DFT results

Cd4Hg2SSe5 (P3m1), +1.6% biaxial strain in the (11-20) plane
functional: HSE06+D3(BJ)
remark: doubtful: the step to a band edge, which was taken from another method's bands, may not hold here
computed smallest valence-to-conduction band gap at the same k-point: 0.592 eV

HgBe3S3Se (P3m1, no. 156)
functional: PET-OMat-S+D3(BJ) (machine-learned potential)
heat of formation: -0.72 eV/atom

Ga3Te2S (P-3m1, no. 164), P-3m1 ordering, 17% unlike pairs
functional: r2SCAN
mass density: 6.035 g/cc
mean distance to the closest neighbouring atom: 2.764 Å
cell parameter a: 4.016 Å
c-axis length: 19.56 Å

ordered Tl2CTe0.5Se0.25S0.25 (R3m, no. 160)
functional: PBEsol
volume per atom: 25.0 A^3/atom